Simulation summary

Ga₆Fe₆Mn (Immm) / DFT (PBEsol) / density 7.86 g/cm³ / energy above competing phases 25 meV/atom / states at Fermi level 0.57 per eV per atom
Bi₄Ti₄Hf (I4/m) / DFT (PBEsol) / density 9.77 g/cm³ / energy above competing phases 24 meV/atom / states at Fermi level 1.25 per eV per atom